Simulation summary

| Compound | Case | Theory | Remark | Change from r2SCAN in the barrier to migrate 10 Å from the lowest site [eV] |
|---|---|---|---|---|
| Al atom inserted into amorphous Ta2O5 | charge state q = +3, arithmetic mean over cells | RPA on r2SCAN's orbitals | not checked against measurements; a learned potential made the glass; a lower path may be missing; from 1 of 3 cells | 0.06 |
| K atom inserted into amorphous Zn2SiO4 | charge state q = +1, arithmetic mean over cells | RPA on r2SCAN's orbitals | not checked against measurements; a learned potential made the glass; a lower path may be missing; from 1 of 2 cells | 0.15 |
| K atom inserted into amorphous Zr2Al2O7 | charge state q = +1, arithmetic mean over cells | RPA on r2SCAN's orbitals | not checked against measurements; a learned potential made the glass; a lower path may be missing; from 1 of 2 cells | 0.12 |
| Li atom inserted into amorphous CaMgSi2O6 | charge state q = +1, arithmetic mean over cells | RPA on r2SCAN's orbitals | not checked against measurements; a learned potential made the glass; from 1 of 2 cells | 0.00 |
| K atom inserted into amorphous MgAl2O4 | charge state q = +1, arithmetic mean over cells | RPA on r2SCAN's orbitals | not checked against measurements; a learned potential made the glass; a lower path may be missing; from 1 of 2 cells | -0.02 |
| an extra Al atom in amorphous MgAl2O4 | charge +3, mean over cells | RPA on r2SCAN's orbitals | not checked against measurements; a learned potential made the glass; a lower path may be missing; from 1 of 2 cells | 0.05 |
| K atom inserted into amorphous TiO2 | charge state q = +1, arithmetic mean over cells | RPA on r2SCAN's orbitals | not checked against measurements; a learned potential made the glass; a lower path may be missing; from 1 of 3 cells | 0.06 |
| an extra Na atom in hydrogenated amorphous silicon nitride (SiN:H) with 20% H | charge +1, mean over cells | RPA on r2SCAN's orbitals | not checked against measurements; the glass is a bond-switching model; the guest binds to a flaw of the glass in some cells; from 1 of 4 cells | 0.00 |
| Al atom inserted into amorphous Y2Si2O7 | charge state q = +3, arithmetic mean over cells | RPA on r2SCAN's orbitals | not checked against measurements; a learned potential made the glass; a lower path may be missing; from 1 of 2 cells | 0.03 |